DFT results

HSE06 hybrid DFT run on Al3Nb2Zn [R-3m, No. 166] finished: theoretical band gap = 0.00 eV
DFT (PBEsol) run on Sc2Fe2CSn2 [C2/m], spins ferromagnetic finished: magnetic moment = 0.26 μB/atom